Computed values

Compound; Case; Theory; Remark; Quadrupole coupling C_Q of ¹⁷O [MHz]
InGaZnO4 quenched into the amorphous state at 270 K ps⁻¹; O atom (bonded to 2 In, 1 Ga and 1 Zn at 1.85 to 2.31 Å), defect-free, quenched sample 7; HSE06 on r²SCAN geometries; "such values missed their lab check; a learned potential made the glass"; 3.88